Calculated properties

According to r²SCAN+rVV10, AgBiOBr₂ in P4/nmm, No. 129 has an E_form of -0.94 eV/atom.

At the r²SCAN+rVV10 level, Cs₃SnF₅ in Pc, No. 7 shows an E_form of -2.83 eV/atom.

According to r²SCAN+D4, Li₅BiI₄ in C2/m, No. 12 has an E_form of -1.13 eV/atom.

According to r2SCAN, PdSnF₆ in R3̄, No. 148 has an E_form of -2.23 eV/atom.

According to r2SCAN, Li₄CdO₃ in R3̄m, No. 166 has an E_form of -1.80 eV/atom.

At the r2SCAN level, Li₂ZrGe₂O₇ in P1̄, No. 2 shows an E_form of -2.40 eV/atom.

According to HSE06, MgBeSe₂ in I4̄2d, No. 122 has an E_form of -1.13 eV/atom.

According to r²SCAN+rVV10, Ba₄CdS₅ in R3̄m, No. 166 has an E_form of -2.06 eV/atom.

At the HSE06 level, BaGeH₃ in C2, No. 5 shows an E_form of -0.33 eV/atom.

At the rev-vdW-DF2 level, BeSnF₄ in P2/c, No. 13 shows an E_form of -2.85 eV/atom.

According to r2SCAN, LaScGe in Pnma, No. 62 has an E_form of -0.82 eV/atom.

According to PBE0, Ba₅Pb₁₁F₃₂ in Pm, No. 6 has an E_form of -2.91 eV/atom.

According to r²SCAN+U, RbCuCoF7 in Imma has an E_form of -2.17 eV/atom.

According to r²SCAN+U, Fe7O10 in Cm has an E_form of -1.59 eV/atom.

At the PBE level, RuPt3 in Pm-3m shows an E_form of 0.06 eV/atom.

At the PBE level, CaCu₂GeSe₄ in I4̄2m, No. 121 shows an E_form of -0.62 eV/atom.